| crystal | space group | case | functional | remark | result |
|---|---|---|---|---|---|
| monoclinic In₂Ti₅ | C2/m | - | HSE06 | - | density of states within about 0.4 eV of the Fermi level 0.658 states/eV per atom |
| Al₂CrMn | - | (110) thin film, roughly 10 Å in thickness, outermost Al sites occupied by Cd | HSE06 | - | density of states within about 0.2 eV of the Fermi level 0.402 states/eV per atom |
| Ca₈Mg₂Rh | - | (001) thin film, around 13 Å in thickness, indices relative to the ordered structure's axes, outermost Ca exchanged for Li | HSE06 | - | calculated band gap 0.00 eV |
| triclinic Pb₈S₄Se₃Te | P1̄ | - | evGW@r2SCAN | - | calculated widest gap near the Fermi level 0.715 eV; calculated gap between filled and empty levels 0.715 eV |
| MgSc2Br6 | C2/m | neutral Sc interstitial, 27-atom cell | LDA | - | density of states within about 0.4 eV of the Fermi level 0.521 states/eV per atom |
| orthorhombic HfNb₁₁ | Cmmm | - | r²SCAN | - | lattice constant a 4.696 Å; lattice constant b 14.10 Å; lattice constant c 6.653 Å; density 9.051 g/cm³; mean distance to the nearest neighbour 2.832 Å; shortest distance between two atoms 2.813 Å |
| MgAg2Zn | Fm-3m | Ga substituting for Mg, 1 in 8 | GGA-PBEsol | - | density of states within about 0.4 eV of the Fermi level 0.261 states/eV per atom |
| tetragonal Ga₂PSb | I4̄2d | (110) facet, 12.3 Å thick film | r2SCAN+D3(BJ) | - | ionization potential 5.08 eV |
| tetragonal GaInP₂ | P4/mmm | - | RPA@r2SCAN | - | energy of mixing from InP and GaP in the Fm-3m structure 57.83 meV/atom |
| CsPH | P1 | Rb substituting for Cs (10-fold site), 1 in 12 | r²SCAN | - | lattice constant a 5.520 Å; lattice constant b 6.432 Å; lattice constant c 6.577 Å; mean distance from the doped site to its 10 nearest neighbours 3.431 Å; change in volume per atom -1.230 % |
| tetragonal PdSr₂ | I4/mcm | (101) facet, 10.1 Å thick film | LDA | - | work function 1.68 eV |
| trigonal Al₃AsP₂ | P3m1 | Si atom occupying an As lattice site (SiAs), 1 out of 4 | revTPSS | doubtful: the moment doesn't fit the electron count, so bands are partly filled on this k-mesh | net spin moment of the cell 0.556 μB; largest spin moment on one atom 0.093 μB |
| orthorhombic FeNb₈ | Fmmm | (001) facet, 20.5 Å thick film | HSEsol | - | work function 4.82 eV |
| tetragonal Ga₅LaRh | P4/mmm | neutral vacant La site (VLa), 28 atoms per supercell | GGA-PBEsol | - | density of states within about 0.4 eV of the Fermi level 0.389 states/eV per atom |
| tetragonal O₃PbTi | P4mm | - | evGW0@r2SCAN | - | calculated widest gap near the Fermi level 4.206 eV; calculated gap between filled and empty levels 4.206 eV |
| orthorhombic Ba₂PdSr | Immm | (010) facet, 12.1 Å thick film | LDA (VWN) | - | density of states within about 0.2 eV of the Fermi level 0.886 states/eV per atom |
| tetragonal Ba₄Pd₂Pt | I4̄2d | Al atom occupying a Pt lattice site (AlPt), 1 out of 4 | HSE12 | - | density of states within about 0.4 eV of the Fermi level 0.438 states/eV per atom |
| monoclinic Ba₂O₈Sn₃ | C2/m | (110) facet, 17.1 Å thick film | optPBE-vdW | - | calculated band gap 2.05 eV |
| monoclinic Hf₃S₄Se₄Ta | Cm | neutral vacant Se site (VSe) (site 1 of 4), 24 atoms per supercell | rev-vdW-DF2 | - | density of states within about 0.4 eV of the Fermi level 0.388 states/eV per atom |
| SrCO3 | Imm2 | - | r²SCAN | - | calculated widest gap near the Fermi level 5.117 eV; calculated gap between filled and empty levels 5.117 eV |
| monoclinic Ga₃In₃STe₅ | Cm | nanosheet, layer number N = 1 | HSE06+D3(BJ) | - | calculated smallest direct gap 1.871 eV; hole mass (harmonic mean over directions) 0.440 m_e |
| tetragonal AsCsK₂O₄ | I4̄2m | - | SevenNet-l3i5 (machine-learned potential) | - | formation energy -1.69 eV/atom |
| K2IrBr6 | C2/m | neutral K vacancy, 36-atom cell | r²SCAN | doubtful | net spin moment of the cell 5 μB |
| tetragonal CsCuF₃ | I4/mcm | - | GGA-PBEsol | - | elastic constant C33 131.8 GPa; elastic constant C44 22.67 GPa; Poisson's ratio (Hill average) 0.276; longitudinal speed of sound in a polycrystal 3.274 km/s; transverse speed of sound in a polycrystal 1.821 km/s; elastic Debye temperature 238.2 K |